Simulation summary

HfF₄(1̄11) surface, reaction Hf* + 4 F* + 4 H2(g) → Hf vacancy + HfH4(g) + 4 HF(g) at a top Hf atom (originally bonded to 6 F), surface unit cell of 1.78 nm² by RPBE//r2SCAN+rVV10 (remark: r2SCAN+rVV10 missed its lab check on which materials etch) -> overall reaction energy per atom removed 10.10 eV
CrF₃(011̄2), fivefold site, reaction Cr* + 3 F* + 2 Hacac(g) → Cr vacancy + CrF(acac)2(g) + 2 HF(g) at a top Cr atom (originally bonded to 5 F), surface unit cell of 1.27 nm² by HSE06-D3(BJ)//r2SCAN+rVV10 (remark: r2SCAN+rVV10 missed its lab check on which materials etch; includes a rearrangement of the surface) -> overall reaction energy per atom removed 4.37 eV
CuCl(110) surface, reaction Cu* + Cl* + 2 PEt3(g) → Cu vacancy + CuCl(PEt3)2(g) at a top Cu atom (originally bonded to 3 Cl), surface unit cell of 1.60 nm² by RPBE//r2SCAN+rVV10 (remark: not checked against measurements; the whole slab distorted, so it may not be the real surface) -> overall reaction energy per atom removed -0.95 eV
ZnF₂(110) with a single extra ZnF₂ formula unit, reaction Zn* + 2 F* + 2 HBr(g) → ZnBr2(g) + 2 HF(g) at the added Zn atom (originally bonded to 5 F), surface unit cell of 1.65 nm² by ωB97M-V//r2SCAN+rVV10 (remark: r2SCAN+rVV10 missed its lab check on which materials etch) -> overall reaction energy per atom removed 0.70 eV
a-HfF₄, reaction Hf* + 4 F* + 3 HNMe2(g) → Hf vacancy + HfF(NMe2)3(g) + 3 HF(g) at a top Hf atom (originally bonded to 6 F), surface unit cell of 1.39 nm² by rev-vdW-DF2//r2SCAN+rVV10 (remark: r2SCAN+rVV10 missed its lab check on which materials etch; one site of one small amorphous model) -> overall reaction energy per atom removed 5.53 eV
Fe bulk (space group Im-3m), etch reaction Fe(s) + 2 HCl(g) + NH3(g) → FeCl2(NH3)(g) + H2(g) by r2SCAN+rVV10 -> overall reaction energy per atom removed -0.72 eV
bulk crystalline Y₂O₃ (space group Ia-3), etch reaction 1/2 Y2O3(s) + 3 CH3COOH(g) → Y(CH3COO)3(g) + 1.5 H2O(g) by HSE06-D3(BJ)//r2SCAN+rVV10 (remark: only r2SCAN+rVV10 has a lab check's verdict) -> overall reaction energy per atom removed 0.54 eV
fluorinated anatase TiO₂(101) surface bearing 10.3 F per nm², reaction Ti* + 4 F* + 4 HI(g) → Ti vacancy + TiI4(g) + 4 HF(g) at a top Ti atom (originally bonded to 4 O and 2 F), surface unit cell of 1.16 nm² by ωB97M-V//r2SCAN+rVV10 (remark: r2SCAN+rVV10 missed its lab check on which materials etch) -> overall reaction energy per atom removed 5.06 eV
fluorinated monoclinic HfO₂(1̄11) surface at a F coverage of 18.3 nm⁻², reaction Hf* + 4 F* + 4 CH3OH(g) → Hf vacancy + Hf(OCH3)4(g) + 4 HF(g) at a top Hf atom (originally bonded to 6 F; already out on the surface, 6.3 Å from its lattice site), on a reconstructed surface, cell area 1.31 nm² by rev-vdW-DF2//r2SCAN+rVV10 (remark: r2SCAN+rVV10 missed its lab check on which materials etch; the surface has many rebuilt forms, and lower ones may exist; the surface is metastable, as it has a lower form) -> overall reaction energy per atom removed 3.79 eV
β-PbF₂(111) slab, reaction Pb* + 2 F* + 2 NH3(g) → Pb vacancy + PbF2(NH3)2(g) at a top Pb atom (originally bonded to 7 F), surface unit cell of 1.35 nm² by RPBE//r2SCAN+rVV10 (remark: not checked against measurements; the vacancy's form may be peculiar to r2SCAN+rVV10) -> overall reaction energy per atom removed 1.92 eV
bare hexagonal La2O3(0001), reaction La* + 3 HCl(g) + 2 pyridine(g) → La vacancy holding 3 H + LaCl3(py)2(g) (py = pyridine) at a top La atom (originally bonded to 6 O), 1.20 nm² cell by rev-vdW-DF2//r2SCAN+rVV10 (remark: not checked against measurements) -> overall reaction energy per atom removed -3.22 eV
(100) face of ZnCl₂ in the δ phase, reaction Zn* + 2 Cl* + Htfac(g) → Zn vacancy + ZnCl(tfac)(g) + HCl(g) (tfac = trifluoroacetylacetonate) at a top Zn atom (originally bonded to 4 Cl), surface unit cell of 1.82 nm² by r2SCAN+rVV10 (remark: this method missed its lab check on which materials etch) -> overall reaction energy per atom removed 2.70 eV
α-AlF3(11-20), reaction Al* + 3 F* + HI(g) → Al vacancy + AlF2I(g) + HF(g) at a top Al atom (originally bonded to 5 F), 1.39 nm² cell by r2SCAN+rVV10 (remark: this method missed its lab check on which materials etch) -> overall reaction energy per atom removed 4.60 eV
fluorinated rutile SnO2(110), with 9.3 F per nm², reaction Sn* + 4 F* + 4 CF3COOH(g) → Sn vacancy + Sn(CF3COO)4(g) + 4 HF(g) at a top Sn atom (originally bonded to 5 O and 1 F), 1.29 nm² cell by ωB97M-V//r2SCAN+rVV10 (remark: r2SCAN+rVV10 missed its lab check on which materials etch; sensitive to the slab's thickness) -> overall reaction energy per atom removed 5.80 eV
SrF2(111), reaction Sr* + 2 F* + HI(g) → Sr vacancy + SrFI(g) + HF(g) at a top Sr atom (originally bonded to 7 F), 1.29 nm² cell by RPBE//r2SCAN+rVV10 (remark: r2SCAN+rVV10 missed its lab check on which materials etch) -> overall reaction energy per atom removed 4.67 eV
MnCl2(10-14), reaction Mn* + 2 Cl* + 2 SMe2(g) → Mn vacancy + MnCl2(SMe2)2(g) at a top Mn atom (originally bonded to 5 Cl), 1.58 nm² cell by r2SCAN+rVV10 (remark: not checked against measurements) -> overall reaction energy per atom removed 0.91 eV